First-principles data

r2SCAN+rVV10 predicts that Cu4Bi2O [No. 2] has a volume of 17.6 Å³/atom.